Sn2WZrSe6S2 (#12) by AM05 (remark: doubtful: it includes the strain energy of another functional's geometry) => alloy formation enthalpy from the C2/m parent compounds ZrWSn2S8 and ZrWSn2Se8 4.458 meV/atom